1. Mg₃Al₄Rh(HPO₄)₄(PO₄)₄·8H₂O (space group P1): DFT-HSE06 calculated bandgap 3.49 eV
2. IrSb₂C₃O₃F₁₃ (space group P1̄): DFT-HSE06 calculated bandgap 5.00 eV
3. NASICON-type KZr₂(AsO₄)₃: DFT-HSE06 calculated bandgap 6.29 eV
4. Sm6NpO12 (space group R-3): DFT-HSE06 (remark: 4f levels left out) calculated bandgap 3.73 eV
5. KPrMo₂O₈ (space group C2/c): DFT-HSE06 (remark: 4f levels left out) calculated bandgap 4.84 eV
6. L-antimony(III) oxide fluoride: DFT-HSE06 calculated bandgap 4.33 eV
7. KCa₂LaF₈ (space group I4/mmm): DFT-HSE06 calculated bandgap 8.94 eV
8. PtAuAsS₂ (space group Cmc2₁): DFT-HSE06 calculated bandgap 0.54 eV